Calculated properties

Compound, System, Theory, Remark, q_Bader of the reacting Cu atom at the transition state [e], q_Bader of the reacting C atom at the transition state [e], q_Bader of the reacting O atom at the transition state [e]
bare Cu(111), "reaction C2F3O2* → C2F3O* + O* at a full inhibitor layer of CF3COOH (bound by CF3COOH → C2O2F3* + ½ H2; 6.1 per nm²), 1.48 nm² cell", r2SCAN+rVV10, other bonds change too, 0.30, 0.87, -0.92